PBEsol predicts that a sheet of Hf2Se3Te (+2.4% biaxial strain in its plane) (remark: doubtful: the gap is so narrow that the bands may be crossed or inverted) has a calculated lowest direct bandgap of 0.219 eV.
r2SCAN gives an isolated sheet of BiSbS3 (+1.6% biaxial strain in its plane) a calculated lowest direct bandgap of 1.420 eV.
r2SCAN+rVV10 gives HfSnSc2O6 (R-3) (at 3 GPa) a calculated lowest direct bandgap of 2.756 eV.
SCAN predicts that GaTlCs2Cl6 (Fm-3m) has a calculated lowest direct bandgap of 3.312 eV.
HSE06@PBE gives cubic perovskite CsCdF3 (Pm-3m) (-2% biaxial strain in the (001) plane) a calculated lowest direct bandgap of 6.729 eV.
PBE0 gives ordered Hf0.5Ti0.5O2 (I-4m2) (+1.5% biaxial strain in the (001) plane) a calculated lowest direct bandgap of 4.565 eV.
r2SCAN gives gamma-lithium metaaluminate (+1.6% biaxial strain in the (001) plane) a calculated lowest direct bandgap of 5.337 eV.
PBE gives Cd3HgS2Se2 (P3m1) (remark: doubtful: the gap is so narrow that the bands may be crossed or inverted) a calculated lowest direct bandgap of 0.106 eV.